Calculated properties

When the formation of SiF(OH)3 and Sn(OH)4 from HF and Sn(OH)3(OSi(OH)3) in an aqueous medium (non-ionized species at 1 mol·L⁻¹ in pure water, solvent not modeled explicitly) is calculated with ωB97M-V/C-PCM//B3LYP-D4 (remark: checked against only a few measurements), the ΔG of reaction (25 °C) is -37.1 kJ/mol.
We ran ωB97M-V/SMD//B3LYP-D4 on the reaction of Si(CH3)(OSiH3)3 with H2O2 in water to give Si(CH3)(OOH)(OSiH3)2 and SiH3(OH) (non-ionized species at 1 mol·L⁻¹ in pure water, solvent not modeled explicitly) (remark: checked against only a few measurements) and found that its ΔG of reaction (25 °C) is 27.1 kJ/mol and its Eel(products) − Eel(reactants) is 27.6 kJ/mol.
We ran r2SCAN-D4/SMD//B3LYP-D4 on the reaction of HF with GeH(GeH3)3 in water to give GeHF(GeH3)2 and GeH4 (non-ionized species at 1 mol·L⁻¹ in pure water, solvent not modeled explicitly) (remark: checked against only a few measurements; the continuum hydrates HF too weakly) and found that its ΔG of reaction (25 °C) is -17.3 kJ/mol.
When [Si(OH)3(BH3)]⁻ + H2O → [BH4]⁻ + Si(OH)4 (in water) (non-ionized species at 1 mol·L⁻¹ in pure water, solvent not modeled explicitly) is calculated with LC-ωPBE-D3(BJ)/SMD//B3LYP-D4 (remark: checked against only a few measurements), the ΔG of reaction (25 °C) is -102.6 kJ/mol.
When the reaction of HF with Si(OH)2(OSiH3)(CH2CH2CH2NH2) in water to give SiF(OH)2(CH2CH2CH2NH2) and SiH3(OH) (non-ionized species at 1 mol·L⁻¹ in pure water, solvent not modeled explicitly) is calculated with PBE0-D3(BJ)/SMD//B3LYP-D4 (remark: checked against only a few measurements; the continuum hydrates HF too weakly), the ΔG of reaction (25 °C) is -24.4 kJ/mol.
When the aqueous reaction H2O + Si(OH)3(OBF2) → BF2(OH) + Si(OH)4 (undissociated molecules at 1 mol/L in pure water, no explicit solvent) is calculated with DLPNO-CCSD(T)/CBS//B3LYP-D4 plus ωB97M-V/SMD solvation (remark: checked against only a few measurements), the ΔG of reaction (25 °C) is -14.7 kJ/mol.
We ran ωB97M-V/C-PCM//B3LYP-D4 on the aqueous reaction H2O2 + SiH2(OH)(AsH2) → H2O + SiH2(OH)(OAsH2) (undissociated molecules at 1 mol/L in pure water, no explicit solvent) (remark: checked against only a few measurements) and found that its ΔG of reaction (25 °C) is -381.3 kJ/mol.
When the aqueous reaction H2SO4 + In(OH)2(AsH2)(H2O) → S(O)2(OH)(OIn(OH)2(H2O)) + AsH3 (undissociated molecules at 1 mol/L in pure water, no explicit solvent) is calculated with r2SCAN-D4/SMD//B3LYP-D4 (remark: checked against only a few measurements), the ΔG of reaction (25 °C) is -42.7 kJ/mol.
When the aqueous reaction H2O + H14OSi9 (SMILES O[Si]12[SiH2][SiH]3[SiH2][SiH]([SiH2][SiH]1[SiH2]3)[SiH2]2) → H16O2Si9 (SMILES O[Si]1(O)[SiH2][SiH]2[SiH2][SiH2][SiH2][SiH]([SiH2]2)[SiH2]1) (non-ionized species at 1 mol·L⁻¹ in pure water, solvent not modeled explicitly) is calculated with ωB97M-V/C-PCM//B3LYP-D4 (remark: checked against only a few measurements), the ΔG of reaction (25 °C) is -78.6 kJ/mol.
When the aqueous transformation of the reactants H2O and Y(OH)2(OHf(OH)3)(H2O) into the products Hf(OH)4 and Y(OH)3(H2O) (non-ionized species at 1 mol·L⁻¹ in pure water, solvent not modeled explicitly) is calculated with ωB97M-V/C-PCM//B3LYP-D4 (remark: checked against only a few measurements), the ΔG of reaction (25 °C) is 16.4 kJ/mol.
We ran ωB97M-V/SMD//B3LYP-D4 on the aqueous reaction HF + H4O6Si2 (SMILES O[Si]1(O)O[Si](O)(O)O1) → Si(OH)3(OSiF(OH)2) (non-ionized species at 1 mol·L⁻¹ in pure water, solvent not modeled explicitly) (remark: checked against only a few measurements; the continuum hydrates HF too weakly) and found that its ΔG of reaction (25 °C) is -111.8 kJ/mol and its Eel(products) − Eel(reactants) is -146.2 kJ/mol.
When the reaction of HCl with GaCl2(SbH2)(H2O) in water to give GaCl3(H2O) and SbH3 (non-ionized species at 1 mol·L⁻¹ in pure water, solvent not modeled explicitly) is calculated with r2SCAN-D4/SMD//B3LYP-D4 (remark: checked against only a few measurements), the ΔG of reaction (25 °C) is -49.1 kJ/mol.
When the reaction of H2O with SiH3(GeH3) in water to give SiH3(OH) and GeH4 (non-ionized species at 1 mol·L⁻¹ in pure water, solvent not modeled explicitly) is calculated with r2SCAN-D4/SMD//B3LYP-D4 (remark: checked against only a few measurements), the ΔG of reaction (25 °C) is -63.0 kJ/mol.
We ran ωB97M-V/C-PCM//B3LYP-D4 on the aqueous transformation of the reactants HCl and Zn(OH)(OZn(OH)(H2O)2)(H2O)2 into the products ZnCl(OH)(H2O)2 and Zn(OH)2(H2O)2 (non-ionized species at 1 mol·L⁻¹ in pure water, solvent not modeled explicitly) (remark: checked against only a few measurements) and found that its ΔG of reaction (25 °C) is -33.4 kJ/mol.
We ran ωB97M-V/SMD//B3LYP-D4 on the reaction of NH3 with Si(OH)2(SiH3)2 in water to give Si(OH)2(NH2)(SiH3) and SiH4 (non-ionized species at 1 mol·L⁻¹ in pure water, solvent not modeled explicitly) (remark: checked against only a few measurements) and found that its ΔG of reaction (25 °C) is -82.3 kJ/mol and its Eel(products) − Eel(reactants) is -77.0 kJ/mol.
When the reaction of HF with SiH2(NH2)(NHSiH3) in water to give SiH2F(NH2) and SiH3(NH2) (non-ionized species at 1 mol·L⁻¹ in pure water, solvent not modeled explicitly) is calculated with r2SCAN-D4/SMD//B3LYP-D4 (remark: checked against only a few measurements; the continuum hydrates HF too weakly), the ΔG of reaction (25 °C) is -81.6 kJ/mol.
When the reaction of H2O with GeH2(OH)(GeH3) in water to give GeH4 and GeH2(OH)2 (non-ionized species at 1 mol·L⁻¹ in pure water, solvent not modeled explicitly) is calculated with PBE0-D3(BJ)/SMD//B3LYP-D4 (remark: checked against only a few measurements), the ΔG of reaction (25 °C) is -7.9 kJ/mol.
We ran ωB97M-V/C-PCM//B3LYP-D4 on the reaction of CH3C(O)OOH with SiF3(SnH3) in water to give CH3COOH and SiF3(OSnH3) (non-ionized species at 1 mol·L⁻¹ in pure water, solvent not modeled explicitly) (remark: checked against only a few measurements) and found that its ΔG of reaction (25 °C) is -470.3 kJ/mol.
We ran PBE0-D3(BJ)/SMD//B3LYP-D4 on the reaction of HF with GeH(GeH3)3 in water to give GeF(GeH3)3 and H2 (non-ionized species at 1 mol·L⁻¹ in pure water, solvent not modeled explicitly) (remark: checked against only a few measurements; the continuum hydrates HF too weakly) and found that its ΔG of reaction (25 °C) is -15.7 kJ/mol.
When the aqueous reaction H3PO4 + SiH3(OH) → H2O + P(O)(OH)2(OSiH3) (undissociated molecules at 1 mol/L in pure water, no explicit solvent) is calculated with LC-ωPBE-D3(BJ)/SMD//B3LYP-D4 (remark: checked against only a few measurements), the ΔG of reaction (25 °C) is 0.1 kJ/mol.
We ran DLPNO-CCSD(T)/CBS//B3LYP-D4 plus ωB97M-V/SMD solvation on the reaction of NH2OH with SiF2(OH)(OSiH3) in water to give SiF2(OH)(ONH2) and SiH3(OH) (non-ionized species at 1 mol·L⁻¹ in pure water, solvent not modeled explicitly) (remark: checked against only a few measurements) and found that its ΔG of reaction (25 °C) is 21.5 kJ/mol.
When the aqueous transformation of the reactants HBr and Ga(OH)2(OGa(OH)2(H2O))(H2O) into the products GaBr(OH)2(H2O) and Ga(OH)3(H2O) (non-ionized species at 1 mol·L⁻¹ in pure water, solvent not modeled explicitly) is calculated with r2SCAN-D4/SMD//B3LYP-D4 (remark: checked against only a few measurements), the ΔG of reaction (25 °C) is -28.6 kJ/mol.
We ran LC-ωPBE-D3(BJ)/SMD//B3LYP-D4 on the reaction of HF with Si(NH2)3(NHSiH3) in water to give SiH3(NH2) and SiF(NH2)3 (non-ionized species at 1 mol·L⁻¹ in pure water, solvent not modeled explicitly) (remark: checked against only a few measurements; the continuum hydrates HF too weakly) and found that its ΔG of reaction (25 °C) is -81.9 kJ/mol.
When the aqueous reaction HF + GeH2F(GeH3) → GeH2F2 + GeH4 (undissociated molecules at 1 mol/L in pure water, no explicit solvent) is calculated with DLPNO-CCSD(T)/CBS//B3LYP-D4 plus ωB97M-V/SMD solvation (remark: checked against only a few measurements; the continuum hydrates HF too weakly), the ΔG of reaction (25 °C) is -32.7 kJ/mol.